Calculated properties

* adsorbed AlF3 on Mo(321): detailed balance with unit sticking on RPBE//rev-vdW-DF2 (remark: the same calculation in rev-vdW-DF2 missed its lab check on binding energies) log10 of the desorption rate constant in s⁻¹ (200 °C) -3.7, log10 of the desorption rate constant in s⁻¹ (300 °C) -0.2, log10 of the desorption rate constant in s⁻¹ (400 °C) 2.2